Computed values

We ran r²SCAN with half a core hole on an O atom (neighbours Ga at 1.83 Å (which has 4 O), Ga at 1.89 Å (4 O), In at 2.20 Å (6 O)) in InGaZnO$_4$ in a low-density amorphous state at 5.53 g/cm³ (defect-free quenched configuration #5, spectral broadening 1 eV, measured ZnO peak used as the energy calibration standard) (remark: such values missed their lab check; a learned potential made the glass) and found that its oxygen K-edge photoabsorption onset (defined by σ reaching 0.25 Mb) is 532.84 eV, its center of gravity of the O K-edge absorption from 528 to 548 eV is 538.85 eV, its oxygen K-edge absorption peak energy (1st of 3 peaks) is 537.8 eV, its O K-edge absorption peak energy (2nd of 3 peaks) is 540.4 eV and its O K-edge XAS peak energy E$_{peak}$ (3rd of 3) is 545.4 eV.
We ran RPBE on rescaled PBEsol geometries on the (597) face of NiSi$_2$ (ideal C1-type stepped surface miscut from (111), terraces capped by an intact Si-Ni-Si sandwich, lowest-energy PBEsol step termination at mid-point chemical potentials, minimum coordination 5 on Si, no excess or deficit of either element) (remark: not checked against measurements) and found that its electron work function is 4.63 eV.
When SiF$_3$–CH$_3$ + F⁻(aq) (Si–C cleavage, low-k OSG cluster model) (6 additional explicit water molecules, 1 M etchant, associative mechanism) is calculated with LC-ωPBE-D3(BJ)/SMD//B3LYP-D4 (remark: this method missed its lab check), the relative Gibbs energy of the pre-reactive complex (25 °C, separated reactants as zero) is 17.5 kJ mol⁻¹, the Gibbs energy change from the separated reactants to the first intermediate (adduct) at 25 °C is -3.6 kJ mol⁻¹, the second-intermediate free energy referenced to the free reactants (adduct, 25 °C) is 11.8 kJ mol⁻¹, the relative free energy of the third TS with respect to the separated reactants, Si-C scission and H transfer at 25 °C is 118.4 kJ mol⁻¹ and the relative free energy of the product complex (PC) at 25 °C, with the sum of the isolated reactants set to zero is -100.4 kJ mol⁻¹.
We ran r²SCAN+rVV10 on a neutral Be atom on Al's site in bare (11$\bar{2}$0) face of AlN (simulation box cross-sectional area: 1.07 nm2) (remark: includes a rearrangement of the surface; its k-points omit Γ, so the gap may be too wide) and found that its highest occupied level of the slab (with Be in the fourth atomic layer, relative to vacuum) is -5.85 eV, its lowest unoccupied level of the slab (with Be in the fourth atomic layer, relative to vacuum) is -5.01 eV and its highest occupied level of the slab (with Be in the fifth atomic layer, relative to vacuum) is -6.09 eV.
When the reaction Pt(CH3)3(Cp)* → Pt(CH3)3* + (Cp)* on Pt(111) is calculated with optB88-vdW//rev-vdW-DF2 (remark: the same calculation in rev-vdW-DF2 missed its lab check; only an estimate, as no saddle converged), the activation energy (E$_a$) relative to the adsorbed reactant state is 0.60 eV and the energy of the activated complex relative to the reactant in the gas phase is -0.68 eV.
We ran transition-state theory on HSE06-D3(BJ)//r²SCAN+rVV10 with a CCSD(T) cluster correction on the reaction NH2* → NH* + H* (decomposition of an adsorbed fragment; the group's H moves to a surface C atom that is two bonds from its site) at two neighbouring top atoms (C-NH2 and bare C) on diamond(111) with H covering the rest of the surface (simulation box cross-sectional area: 0.88 nm2) (remark: r2SCAN+rVV10 missed its lab check on barriers) and found that its base-10 logarithm of the rate constant in s⁻¹ for crossing the activation barrier at 700 °C is 5.8, its base-10 logarithm of the rate constant in s⁻¹ for crossing the activation barrier at 900 °C is 7.0 and its base-10 logarithm of the rate constant in s⁻¹ for crossing the activation barrier at 1100 °C is 7.9.
When Si on Al's site next to Si on Al's site in zinc-blende AlAs (F-43m) (charge 0, Cs symmetry) is calculated with RPBE at r²SCAN's lattice (remark: the defect has a further local mode, which wasn't calculated), the mean silicon–arsenic neighbour distance (4 neighbours), defect's Si lying closer to its nearest As, 64-site cell, single-k-point sampling is 2.399 angstrom and the average Si–As bond length over 3 neighbors, defect's Si with the longer nearest-As distance, 64-site supercell, single k-point is 2.410 angstrom.
When a nearest-neighbor Ge$_{Si}$–V$_{O}$ pair in quartz (SiO$_2$) (P3$_2$21, trigonal) (net spin moment: 1 μB for charge +1, 0 μB for charge 0, metastable defect configuration for charge +1) is calculated with HISS (remark: one charge is never the lowest (negative U); such values missed their lab check), the E(q = +1, R$_{eq}$ of q = 0) − E(q = +1, R$_{eq}$ of q = +1) is 1.68 eV, the Huang-Rhys parameter for charge state +1, from the relaxed geometry of charge state 0 is 60, the energy of the effective phonon mode at charge +1, 1D configuration coordinate for the +1/0 transition is 24 meV, the E(q = 0, R$_{eq}$ of q = +1) − E(q = 0, R$_{eq}$ of q = 0) is 2.61 eV, the Huang-Rhys parameter for charge state 0, from the relaxed geometry of charge state +1 is 53 and the energy of the effective phonon mode at charge 0, 1D configuration coordinate for the +1/0 transition is 45 meV.
We ran rev-vdW-DF2 with HSE06 band edges on the Sn$_{Ge}$ defect in Ge$_4$Se$_3$S (P$\bar{1}$, triclinic) (ordered alloy, site 2i, nearest neighbors S ×1 and Se ×2, mean distance 2.53 Å, μ set to pure-element values) (remark: not checked against measurements) and found that its formation energy with the Fermi level at midgap is -0.34 eV and its equilibrium charge state for a mid-gap Fermi level is 0.00 e.
We ran DD-PBE0 on an O vacancy holding one H in amorphous In-Ga-Sn oxide (In:Ga:Sn = 4:1:1) (mean over sites, Fermi level at the conduction band minimum, against ½O2 and ½H2) (remark: a learned potential made the glass; not checked against measurements; some of its traps are shallow in r2SCAN, and may ionise in a larger cell; at some sites another trap is over 1 eV lower) and found that its ΔE$_f$ (charge -1) is 4.27 eV.
When the reaction Ni(tmeda)Cl2* → NiCl2* + tmeda* on Al/Ni-terminated NiAl(110) precovered with 6.1 Cl per nm² (1.64 nm² cell, tmeda: tetramethylethylenediamine) is calculated with harmonic transition-state theory on rev-vdW-DF2 (remark: this method missed its lab check on clean surfaces' barriers; the barrier may be too high, as the path starts above the reactants' lowest state; the search may have missed a lower arrangement of the layer; the path may rise further; any barrier to entering the layer is left out; only an estimate, as no saddle converged; may be too fast, as any rise to the separated fragments isn't counted), the common logarithm of the reaction probability per surface collision from the gas phase at 300 °C, layer blocking not included is 0.0.
When CoCp2 adsorbed on Co/Si-terminated CoSi(100) precovered with 14.1 Si per nm² (slab area 1.56 × 10⁻¹⁴ cm² per cell) is calculated with rev-vdW-DF2, the Bader charge on the adsorbate (net) is -0.38 e, the work function shift upon adsorption is -0.65 eV and the highest adsorbate normal-mode frequency (harmonic approximation) is 3155 cm-1.
We ran r²SCAN+rVV10 on a bilayer of GaSe-type Ga2SSe (S-Ga-Ga-Se from the bottom) on GaS sliding from AbbA BaaB to AbbA CbbC stacking (anion positions in capital letters, lowest plane first, strained to remove the lattice mismatch) (remark: not checked against measurements) and found that its interlayer binding energy (in AbbA BaaB stacking) is 15.20 meV/Å², its sliding barrier out of AbbA BaaB stacking is 15.02 meV per unit cell, its sliding barrier per area (out of AbbA BaaB stacking) is 1.325 meV/Å² and its sliding barrier out of AbbA CbbC stacking is 12.54 meV per unit cell.
When a free-standing 0.62 nm thick (010) film of TiSi2 (Fddd) (with a the shortest axis and c the longest, 9 atomic layers, both faces Si-terminated and cut 0.72 Å above the next Ti layer, with 4.9 N atoms/nm² adsorbed in an ordered layer on the top face, 300 K, current along [100], by projection on atomic spheres) is calculated with r2SCAN (remark: partly reconstructed from the ideal cut), the ballistic conductance projected onto the N adsorbate, normalized to the total is 3.3 %, the G$_{layer}$/G$_{total}$ (ballistic, layer 1 from the top, Si) is 2.2 %, the G$_{layer}$/G$_{total}$ (ballistic, layer 2 from the top, Ti) is 12.0 %, the G$_{layer}$/G$_{total}$ (ballistic, layer 3 from the top, Si) is 2.6 %, the G$_{layer}$/G$_{total}$ (ballistic, layer 4 from the top, Si) is 2.8 % and the G$_{layer}$/G$_{total}$ (ballistic, layer 5 from the top, Ti) is 26.2 %.
When gaseous BFI2 (name: fluorodiiodoborane) is calculated with binary-encounter-Bethe (BEB) theory on G0W0 levels//ωB97X-D3(BJ) (remark: this method missed its lab check), the peak electron-impact total ionization cross section (TICS) is 13.1 Å².
We ran harmonic transition-state theory on optB88-vdW//rev-vdW-DF2 on the reaction HCOOH* → COOH* + H* on Ir(111) precovered with 1.9 acac per nm² (1.61 nm² cell, acac: acetylacetonate) (remark: the same calculation in rev-vdW-DF2 missed its lab check on clean surfaces' barriers; any barrier to entering the layer is left out) and found that its common logarithm of the reaction probability per surface collision from the gas phase at 300 °C, layer blocking not included is -2.6.